In3Al4Sb7 (R3m) by SOGGA11 → volume per atom 32.0 Å³ per atom
AgTaF6 (P4_2/mcm, #132) by HISS+SOC → calculated band gap 6.30 eV